Computed values

RbCaSbI6 (space group P312), +1.5% biaxial strain in the (0001) plane, other dimensions held | r²SCAN | strain energy 2.068 meV atom⁻¹ | mean in-plane stress σ∥ (positive = tensile) 0.440 GPa